Simulation summary

[GGA-PBEsol] Y2O2Se [I4/mmm]: hole mass (harmonic mean over directions) = 0.537 m_e, highest zone-centre vibration of the computed cell = 624.5 cm⁻¹
[GGA-PBE] NaCuCl2 [P3m1] (remark: doubtful): hole mass (harmonic mean over directions) = 1.385 m_e